Within LAK on r2SCAN geometries, an O atom (bonded to 1 In and 3 Zn; 3.19 Å from the defect) at an O vacancy holding one H (charge +1; as H on metal; the missing O was bonded to 4 Zn; nearest metals Zn at 1.9 Å, Zn at 2.0 Å, Zn at 2.0 Å, Zn at 3.0 Å and Zn at 3.5 Å) in a-In-Zn-O (cation ratio In:Zn = 1:3) (remark: such values missed their lab check; a learned potential made the glass) is found to have a C_Q (e²qQ/h) of ¹⁷O of 2.22 MHz. An O atom (bonded to 2 Ga and 1 Zn at 1.88 to 2.00 Å) in a-Ga-Zn-O (cation ratio Ga:Zn = 5:1) (defect-free, melt-quenched sample 8) was studied in r2SCAN with semicore states (remark: such values missed their lab check; a learned potential made the glass), where its C_Q (e²qQ/h) of ¹⁷O equals 5.39 MHz. An O atom (bonded to 2 In and 2 Ga at 2.11 to 2.21 Å) in amorphous In-Ga oxide (In:Ga = 2:1) (defect-free, quenched sample 6) was studied in r2SCAN with semicore states (remark: such values missed their lab check; a learned potential made the glass), where its C_Q (e²qQ/h) of ¹⁷O equals -2.76 MHz. Within LAK on r2SCAN geometries, an O atom (bonded to 1 In and 2 Ga at 1.81 to 2.25 Å) in amorphous In-Ga oxide (In:Ga = 1:5) (defect-free, quenched sample 8) (remark: such values missed their lab check; a learned potential made the glass) is found to have a C_Q (e²qQ/h) of ¹⁷O of 4.94 MHz. Within LAK on r2SCAN geometries, an O atom (bonded to 3 In; 2.87 Å from the defect) at an O vacancy holding two H (charge 0; as two H on metals; the missing O was bonded to 1 In and 2 Ga; nearest metals Ga at 2.0 Å, Ga at 2.2 Å, In at 2.7 Å, In at 3.4 Å and In at 3.6 Å) in amorphous In-Ga-Zn oxide (In:Ga:Zn = 3:1:1) (remark: such values missed their lab check; a learned potential made the glass) is found to have a C_Q (e²qQ/h) of ¹⁷O of 3.26 MHz. An O atom (bonded to 1 In and 3 Zn; 2.59 Å from the defect) at an O vacancy with one H 3.3 Å away (charge -1; as H on metal; the missing O was bonded to 2 In and 2 Zn; the metals nearest to the vacant site are In at 1.6 Å, Zn at 1.8 Å, Zn at 2.0 Å, Zn at 2.3 Å and Zn at 3.6 Å) in amorphous InGaZnO_x (In/Ga/Zn molar ratio 5/1/6) was studied in LAK on r2SCAN geometries (remark: such values missed their lab check; a learned potential made the glass; it may ionize in a larger cell; metals trap two of the electrons, and in HSE06 such forms are almost never as stable as charge +1), where its C_Q (e²qQ/h) of ¹⁷O equals 2.32 MHz. An O atom (bonded to 2 In and 1 Zn; 3.72 Å from the defect) at interstitial H (charge +1; as a hydroxyl; nearest metals Zn at 2.5 Å, Zn at 2.6 Å, Ga at 3.3 Å, Zn at 3.4 Å and In at 3.4 Å) in low-density amorphous InGaZnO$_4$ (5.24 g/cm³) was studied in LAK on r2SCAN geometries (remark: such values missed their lab check; a learned potential made the glass; includes a lasting rearrangement of the glass; the sign means little, as η is near 1), where its C_Q (e²qQ/h) of ¹⁷O equals 4.75 MHz. Within LAK on r2SCAN geometries, an O atom (bonded to 1 In and 3 Zn; 3.47 Å from the defect) (the lower in coupling of 2 such) at an O vacancy with one H 4.2 Å away (charge -1; as H on metal; the missing O was bonded to 2 In and 2 Zn; the metals nearest to the vacant site are In at 1.6 Å, Zn at 2.0 Å, Zn at 2.5 Å, In at 3.1 Å and Zn at 3.3 Å) in amorphous In-Zn oxide (In:Zn = 1:2) (remark: such values missed their lab check; a learned potential made the glass; it may ionize in a larger cell; metals trap two of the electrons, and in HSE06 such forms are almost never as stable as charge +1) is found to have a C_Q (e²qQ/h) of ¹⁷O of -2.63 MHz. Within r2SCAN with semicore states, an O atom (bonded to 2 Ga and 1 Zn at 1.84 to 2.09 Å) in a-Ga-Zn-O (cation ratio Ga:Zn = 2:1) (defect-free, melt-quenched sample 4) (remark: such values missed their lab check; a learned potential made the glass) is found to have a C_Q (e²qQ/h) of ¹⁷O of 5.75 MHz. An O atom (bonded to 3 In and 1 Zn; 2.69 Å from the defect) at interstitial H (charge -1; as H on metal; nearest metals Zn at 1.7 Å, Zn at 1.7 Å, Zn at 2.5 Å, Zn at 2.7 Å and In at 3.0 Å) in amorphous In-Ga-Zn oxide (In:Ga:Zn = 2:1:3) was studied in LAK on r2SCAN geometries (remark: such values missed their lab check; a learned potential made the glass; usually not the lowest form at this charge; includes a lasting rearrangement of the glass), where its C_Q (e²qQ/h) of ¹⁷O equals 3.31 MHz. An O atom (bonded to 2 In, 1 Ga and 1 Zn; 3.57 Å from the defect) at an O vacancy holding one H (charge +1; as H on metal; the missing O was bonded to 2 In, 1 Ga and 1 Zn; nearest metals Ga at 1.8 Å, Zn at 2.1 Å, In at 2.2 Å, In at 2.5 Å and In at 3.4 Å) in amorphous InGaZnO_x (In/Ga/Zn molar ratio 3/2/1) was studied in HSE06 on r2SCAN geometries (remark: such values missed their lab check; a learned potential made the glass), where its C_Q (e²qQ/h) of ¹⁷O equals 2.70 MHz. An O atom (bonded to 2 In and 1 Ga at 1.83 to 2.15 Å) in amorphous In-Ga oxide (In:Ga = 1:2) (defect-free, quenched sample 5) was studied in LAK on r2SCAN geometries (remark: such values missed their lab check; a learned potential made the glass), where its C_Q (e²qQ/h) of ¹⁷O equals 4.32 MHz. An O atom (bonded to 2 Ga and 1 Zn; 2.87 Å from the defect) at an O vacancy (charge 0; the missing O was bonded to 1 In and 2 Ga; nearest metals Ga at 1.5 Å, In at 1.9 Å, Ga at 2.4 Å, Ga at 3.3 Å and Ga at 3.7 Å) in amorphous InGaZnO_x (In/Ga/Zn molar ratio 2/3/1) was studied in LAK on r2SCAN geometries (remark: such values missed their lab check; a learned potential made the glass), where its C_Q (e²qQ/h) of ¹⁷O equals 4.86 MHz. An O atom (bonded to 1 Ga and 2 Zn; 2.87 Å from the defect) at an O vacancy holding one H (charge -1; as H on metal; the missing O was bonded to 1 Ga and 2 Zn; nearest metals Zn at 1.6 Å, Ga at 1.7 Å, Zn at 2.1 Å, Zn at 3.2 Å and Ga at 3.3 Å) in amorphous In-Ga-Zn oxide (In:Ga:Zn = 1:1:2) was studied in DFT-r2SCAN (remark: such values missed their lab check; a learned potential made the glass; it may ionize in a larger cell; metals trap two of the electrons, and in HSE06 such forms are almost never as stable as charge +1), where its C_Q (e²qQ/h) of ¹⁷O equals 3.89 MHz and its quadrupolar asymmetry equals 0.51. An O atom (bonded to 1 In and 3 Zn; 3.98 Å from the defect) at interstitial H (charge -1; as H on metal; nearest metals Zn at 1.6 Å, Zn at 1.8 Å, Zn at 2.2 Å, Zn at 3.3 Å and Zn at 3.3 Å) in a-In-Zn-O (cation ratio In:Zn = 1:5) was studied in DFT-r2SCAN (remark: such values missed their lab check; a learned potential made the glass; usually not the lowest form at this charge; includes a lasting rearrangement of the glass), where its C_Q (e²qQ/h) of ¹⁷O equals -1.98 MHz and its quadrupolar asymmetry equals 0.67. Within r2SCAN with semicore states, an O atom (bonded to 1 Ga and 3 Zn at 1.85 to 2.16 Å) in amorphous Ga-Zn oxide (Ga:Zn = 1:1) (defect-free, quenched sample 8) (remark: such values missed their lab check; a learned potential made the glass) is found to have a C_Q (e²qQ/h) of ¹⁷O of 2.77 MHz. Within DFT-r2SCAN, an O atom (bonded to 3 Ga; 2.88 Å from the defect) at interstitial H (charge +1; as a hydroxyl; nearest metals Ga at 2.3 Å, Ga at 2.6 Å, Ga at 2.7 Å, Ga at 2.7 Å and Ga at 2.9 Å) in a-Ga$_2$O$_3$ (remark: such values missed their lab check; a learned potential made the glass) is found to have a C_Q (e²qQ/h) of ¹⁷O of 6.02 MHz and a quadrupolar asymmetry of 0.23. An O atom (bonded to 1 In, 1 Ga and 2 Zn at 1.94 to 2.27 Å) in amorphous InGaZnO_x (In/Ga/Zn molar ratio 1/3/6) (defect-free, melt-quenched sample 5) was studied in r2SCAN with semicore states (remark: such values missed their lab check; a learned potential made the glass), where its C_Q (e²qQ/h) of ¹⁷O equals -2.54 MHz. An O atom (bonded to 2 In and 1 Zn; to 2 In and 2 Zn without the defect; 2.56 Å from the defect) at an O vacancy (charge +2; the missing O was bonded to 4 In and 1 Zn; nearest metals Zn at 2.3 Å, In at 2.4 Å, In at 2.4 Å, In at 2.5 Å and In at 2.8 Å) in a-In-Zn-O (cation ratio In:Zn = 2:1) was studied in LAK on r2SCAN geometries (remark: such values missed their lab check; a learned potential made the glass; includes a lasting rearrangement of the glass), where its C_Q (e²qQ/h) of ¹⁷O equals 5.11 MHz. An O atom (bonded to 2 In and 2 Zn; 3.18 Å from the defect) at an O vacancy holding one H (charge -1; as H on metal; the missing O was bonded to 1 In, 1 Ga and 2 Zn; nearest metals Ga at 1.7 Å, Zn at 1.9 Å, Zn at 1.9 Å, In at 2.6 Å and Ga at 3.2 Å) in amorphous In-Ga-Zn oxide (In:Ga:Zn = 4:2:3) was studied in HSE06 on r2SCAN geometries (remark: such values missed their lab check; a learned potential made the glass; metals trap two of the electrons, and in HSE06 such forms are almost never as stable as charge +1), where its C_Q (e²qQ/h) of ¹⁷O equals 2.62 MHz. An O atom (bonded to 1 Ga and 3 Zn; 3.30 Å from the defect) at an O vacancy with one H 2.6 Å away (charge -1; as H on metal; the missing O was bonded to 4 Zn; the metals nearest to the vacant site are Zn at 1.5 Å, Zn at 1.6 Å, Zn at 1.8 Å, Zn at 2.1 Å and Zn at 3.5 Å) in amorphous Ga-Zn oxide (Ga:Zn = 1:2) was studied in DFT-r2SCAN (remark: such values missed their lab check; a learned potential made the glass; metals trap two of the electrons, and in HSE06 such forms are almost never as stable as charge +1), where its C_Q (e²qQ/h) of ¹⁷O equals -2.05 MHz and its quadrupolar asymmetry equals 0.88. Within HSE06 on r2SCAN geometries, an O atom (neighbours In at 2.08 Å (which has 5 O), In at 2.16 Å (5 O), In at 2.23 Å (5 O), In at 2.24 Å (4 O); 2.61 Å from the defect) at an O vacancy (charge 0; the missing O was bonded to 4 In; nearest metals In at 1.7 Å, In at 2.0 Å, In at 2.3 Å, In at 2.7 Å and In at 3.4 Å) in a-In$_2$O$_3$ (remark: such values missed their lab check; a learned potential made the glass) is found to have a C_Q (e²qQ/h) of ¹⁷O of -1.85 MHz and a quadrupolar asymmetry of 0.39. An O atom (bonded to 2 In, 1 Ga and 1 Zn; 2.75 Å from the defect) at an O vacancy holding one H (charge -1; as H on metal; the missing O was bonded to 1 In, 2 Ga and 1 Zn; nearest metals Ga at 1.6 Å, Ga at 1.6 Å, Zn at 2.1 Å, In at 2.1 Å and In at 3.7 Å) in amorphous In-Ga-Zn oxide (In:Ga:Zn = 2:1:1) was studied in LAK on r2SCAN geometries (remark: such values missed their lab check; a learned potential made the glass; it may ionize in a larger cell; metals trap two of the electrons, and in HSE06 such forms are almost never as stable as charge +1), where its C_Q (e²qQ/h) of ¹⁷O equals 2.23 MHz. An O atom (bonded to 2 In and 2 Ga; 2.59 Å from the defect) at an O vacancy holding two H (charge +2; as one H on metal and a hydroxyl; the missing O was bonded to 3 In and 1 Ga; nearest metals In at 2.1 Å, Ga at 2.2 Å, In at 2.2 Å, In at 2.5 Å and In at 3.4 Å) in a-In-Ga-O (cation ratio In:Ga = 3:1) was studied in HSE06 on r2SCAN geometries (remark: such values missed their lab check; a learned potential made the glass), where its C_Q (e²qQ/h) of ¹⁷O equals 1.86 MHz.